Calculated properties

When monoclinic HInOS (space group P21/m, no. 11) is calculated with PBEsol, the static dielectric constant κ is 9.5.
We ran PBEsol on cubic AuGaMgY (space group F-43m, no. 216) (+1% uniaxial strain along [110]) and found that its frequency of the lowest Γ-point optical mode (negative values denote imaginary frequencies) is 84.72 cm-1.